Calculated properties

Within RS-DDH, RbNaTe (#129) is found to have a theoretical direct gap E_g,dir of 3.314 eV.

Within HSE06, Mg2La4TlGaN2 (#139) is found to have a density of states N(E) averaged over approximately E_F ± 0.4 eV of 0.268 states/eV per atom, an isotropic shear modulus μ (Hill approximation) of 48.90 GPa, a VRH Young's modulus of 120.2 GPa, a Γ-point frequency of the computational cell's topmost phonon branch of 388.5 cm^-1, a VRH Poisson's ratio of 0.229 and a polycrystalline longitudinal elastic wave velocity v_l of 4.643 km/s.

Within PBEsol, Na2ZnO2 (I4/mmm) is found to have an isotropic shear modulus μ (Hill approximation) of 22.84 GPa, a VRH Young's modulus of 59.26 GPa, a C11 of 77.57 GPa, a C12 of 21.56 GPa and a C13 of 23.94 GPa.

Within r2SCAN+SOC, MoRh (#11) is found to have a density of states N(E) averaged over approximately E_F ± 0.2 eV of 0.757 states/eV per atom and a Fermi-surface average of v_F of 5.195 10⁵ m/s.